Calculated properties

## Rb2SrZn2S4 (space group C2/m, #12)
HSE06 results
calculated band gap: 3.29 eV

## SrAgVO4 (space group P21/m, #11)
r²SCAN results
mean Bader charge (Ag): 0.68 e
mean Bader charge (Sr): 1.66 e
mean Bader charge (V): 2.22 e
mean Bader charge (O): -1.14 e

## U2H2Br3Cl (space group P3m1, #156)
r²SCAN+rVV10 results
band centre from the valence band top (filled shells, Br 4p): -4.54 eV
electrons per atom (filled shells, Cl 3p): 5.3
band centre from the valence band top (filled shells, Cl 3p): -5.38 eV

## Ni9Ga2S2 (space group I-4m2, #119)
r²SCAN results
site moments (S): 0.03 μB

## Ce2TiReN6 (space group P21/c, #14)
r²SCAN results
quadrupole coupling size (Re): 408 MHz
highest NQR line (Re): 121 MHz

## Ca2ZnRhO5 (space group Cmc21, #36)
r²SCAN results
net moment: 0.11 μB per atom

## C8H9Cl2NO4 (space group P-1)
r²SCAN+rVV10 shifted to the HSE06 gap results
refractive index at 589 nm (at 33° from b): 1.71
refractive index at 589 nm (at 8° from c): 1.91
refractive index at 589 nm (at 33° from a): 2.37

## MgZn2F6 (space group P-31m, #162)
r²SCAN results
electron density of states mass: 0.51 m_e
effective density of conduction states at 300 K: 9e+18 per cm³
hole mass: 3.2 m_e
hole density of states mass: 5.0 m_e
effective density of valence states at 300 K: 2.8e+20 per cm³
distance to the next valence band: 0.00 eV